Ag4Mg2YZn (R-3m)
functional: r2SCAN
unscreened plasma energy of free electrons: 5.99 eV
lowest plasmon: 9.20 eV
plasmonic quality −ε1/ε2 at 633 nm: 0.99
sunlight absorbed by an opaque piece: 26 %
daylight through a 10 nm film: 37 %
width of hyperbolic range: 0.00 eV

AgCa3Zn (P21/m)
functional: r2SCAN
unscreened plasma energy of free electrons: 3.51 eV
least unscreened plasma energy over polarisations: 2.88 eV
lowest plasmon: 4.10 eV
width of clear window above plasmon: 0.00 eV
plasmonic quality −ε1/ε2 at 633 nm: 1.6
sunlight absorbed by an opaque piece: 25 %

InPt5 (Cmmm)
functional: r2SCAN
unscreened plasma energy of free electrons: 4.62 eV
least unscreened plasma energy over polarisations: 4.07 eV
lowest plasmon: 23.75 eV
plasmonic quality −ε1/ε2 at 633 nm: 0.40
sunlight absorbed by an opaque piece: 31 %
daylight through a 10 nm film: 17 %

CaGa4Y (P6/mmm)
functional: r2SCAN
unscreened plasma energy of free electrons: 3.56 eV
least unscreened plasma energy over polarisations: 2.24 eV
lowest plasmon: 13.56 eV
sunlight absorbed by an opaque piece: 51 %
daylight through a 10 nm film: 29 %
width of hyperbolic range: 0.00 eV